Computed values

When the reaction O-H* + WF6 → O-WF5* + HF at a full inhibitor layer of bis(dimethylamino)dimethylsilane (bound by SiMe2(NMe2)2 + H* → SiC4H12N* + C2H7N; 2.1 per nm²), less one molecule per cell, on amorphous SiO2 surface bearing 4.1 OH groups per nm² (1.45 nm² supercell) is calculated with HSE06-D3(BJ)//r2SCAN+rVV10 (remark: not checked against measurements; one patch of a glass that a learned potential made; the reference layer relaxed to a lower form; the slab has a lower form), the transition-state energy (relative to the separated reactants) is 0.60 eV, the activation barrier (from the adsorbed state) is 1.13 eV, the shift of the transition-state energy by the inhibitor (inhibited less uninhibited surface, each at its best site) is 0.51 eV, the reaction energy (from the separated reactants to the adsorbed products) is 0.35 eV and the reaction energy (from the separated reactants to the separated products) is 0.32 eV.